Formula  Space group  Functional  Surface formation energy [J/m²]
cubic SbBr4(221) surface  P-43m  r2SCAN+rVV10  0.10